Within r2SCAN+D3(BJ), NaHSe (P21/m) is found to have a formation energy of -0.7 eV per atom. Experiment gives NaHSe (phase not stated) a formation enthalpy of -27.8 kcal/mol (298 K).
Within PET-MAD-S 1.6 (machine-learned potential), WSeTe (Pm) (remark: doubtful: it includes the strain energy of another functional's geometry) is found to have a formation energy of -0.3 eV per atom.
Within GGA-PBEsol, Ir5CuAl4 (P4/mmm) is found to have a formation energy of -0.7 eV per atom.
Na2CuPS4 (I-4) was studied in MS2 (remark: doubtful: it includes the strain energy of another functional's geometry), where its formation energy equals -0.7 eV per atom.
Within MS2, MgLaPd2Si (I-4m2) is found to have a formation energy of -0.6 eV per atom.
Within LDA, CaZnGa3 (I-4m2) is found to have a formation energy of -0.4 eV per atom.
Within r2SCAN+D4, BaSiSe3 (C2/m) is found to have a formation energy of -1.3 eV per atom.
CdAu2Ag6Zn3 (C2/m) was studied in HSE06, where its formation energy equals -0.1 eV per atom.
Cs2N3I (P4/mbm) was studied in LDA (remark: doubtful: it includes the strain energy of another functional's geometry), where its formation energy equals -1.0 eV per atom.
Within SG4, Rb2AuBi (Cmcm) is found to have a formation energy of -0.3 eV per atom.
Within PET-OMat-S (machine-learned potential), MgGeN2 (P63/mmc) is found to have a formation energy of 0.1 eV per atom.
Within MACE-MPA-0 (machine-learned potential), Mg2In2O5 (R3m) is found to have a formation energy of -2.1 eV per atom.
Within GGA-PBEsol, VWP2 (P-3m1) is found to have a formation energy of -0.7 eV per atom.
Within r2SCAN+D4, ordered AlAs0.5Sb0.5 (R3m) (remark: doubtful: it includes the strain energy of another functional's geometry) is found to have a formation energy of -0.4 eV per atom.
Within rev-vdW-DF2, ordered ZrS0.5Se1.5 (P-1) (remark: doubtful: it includes the strain energy of another functional's geometry) is found to have a formation energy of -1.4 eV per atom.
Within PBEsol+D3(BJ), LiCaTeI (R3m) is found to have a formation energy of -1.3 eV per atom.